Computed values

| crystal | symmetry | case | functional | remark | result |
|---|---|---|---|---|---|
| In4B2N4AsP | Cm | same cell size and shape as Ga4B2N4AsP | HSE | - | calculated smallest valence-to-conduction band gap at the same k-point 1.089 eV |
| rubidium dichloroiodate | P63/mmc | - | HSE | - | V/N 48.0 Å^3/atom |
| Sn4SSeTe2 | R3m | (11-20) biaxial strain, ε = +3.6% | r²SCAN | doubtful: the cells may differ in a second way, such as a distortion that only some of them made, so their differences needn't come from the stated change | average nearest-neighbor distance ⟨d_NN⟩ 2.904 Å; shortest Se–neighbor distance in the first coordination shell 2.862 Å; maximum first-shell bond length around selenium 3.479 Å |
| gallium aluminum phosphide Ga3AlP4 | R3m | under uniaxial strain of -0.8% in the [0001] direction | r²SCAN | - | V/N 20.2 Å^3/atom |